{"compound": "monoclinic Ti₃Ni₂Si₄", "space_group": "C2/m", "method": "r2SCAN", "ρλ figure of merit along the worst transport axis [×10⁻¹⁶ Ω m²]": 31.7}
{"compound": "orthorhombic MoCrNiRh", "space_group": "Pmmm", "method": "r2SCAN", "ρλ figure of merit along the worst transport axis [×10⁻¹⁶ Ω m²]": 10.6, "spin polarization of the current [%]": -17}
{"compound": "tetragonal ZrNiAg", "space_group": "P4/nmm", "method": "r2SCAN", "ρλ figure of merit along the worst transport axis [×10⁻¹⁶ Ω m²]": 24.2}
{"compound": "orthorhombic CuSeS", "space_group": "Pmn2₁", "method": "r2SCAN", "ρλ figure of merit along the worst transport axis [×10⁻¹⁶ Ω m²]": 17.4}
{"compound": "tetragonal Yb₅Ag₃", "space_group": "I4/mcm", "method": "r2SCAN", "ρλ figure of merit along the worst transport axis [×10⁻¹⁶ Ω m²]": 31.2}
{"compound": "hexagonal Y₃O", "space_group": "P6₃22", "method": "r2SCAN", "ρλ figure of merit along the worst transport axis [×10⁻¹⁶ Ω m²]": 58.7}
{"compound": "tetragonal Hf₃Cu₅", "space_group": "P4/mmm", "method": "r2SCAN", "ρλ figure of merit along the worst transport axis [×10⁻¹⁶ Ω m²]": 48.0}
{"compound": "HfNiAs", "space_group": "Pnma", "method": "r2SCAN", "ρλ figure of merit along the worst transport axis [×10⁻¹⁶ Ω m²]": 26.4}
{"compound": "hexagonal SrCu₆Si₄", "space_group": "P6̄m2", "method": "r2SCAN", "ρλ figure of merit along the worst transport axis [×10⁻¹⁶ Ω m²]": 16.8}
{"compound": "Sr2RhP", "space_group": "R3m", "method": "r²SCAN+rVV10", "ρλ figure of merit along the worst transport axis [×10⁻¹⁶ Ω m²]": 386}
{"compound": "tetragonal MnNi₉Sb₂", "space_group": "P4/mmm", "method": "r2SCAN", "ρλ figure of merit along the worst transport axis [×10⁻¹⁶ Ω m²]": 34.3, "spin polarization of the current [%]": 54}
{"compound": "monoclinic Mg₂RhAu₃", "space_group": "Pm", "method": "r2SCAN", "ρλ figure of merit along the worst transport axis [×10⁻¹⁶ Ω m²]": 13.1}